Simulation summary

formula & space group & system & functional & remark & result \\
\hline
3C-SiC & - & Au on the Si site (AuSi), 3C polytype, charge -1, spin 1, about C3v symmetry, nucleus: C with 4 Si at 1.87 to 1.90 Å, 4.78 Å from the atom with the most spin, mean of 6 alike & DD-PBE0 on HSE06 geometries & the ground state is unsure & A_iso(¹³C) 8.88 MHz; ¹³C anisotropic hyperfine parameter b (A∥ = a + 2b) 1.77 MHz; net unpaired spin inside the atomic Voronoi polyhedron 0.033 electrons \\
C & Fd-3m, #227 & substitutional Be dopant (BeC), charge -1, spin 1/2, about C3v symmetry, nucleus: C with 3 C at 1.50 Å and 1 Be at 1.79 Å, with the most spin & r2SCAN on HSE06 geometries & in a test radical the isotropic part was over 25% off the all-electron value & A_iso(¹³C) 122 MHz; ¹³C anisotropic hyperfine parameter b (A∥ = a + 2b) 48.6 MHz \\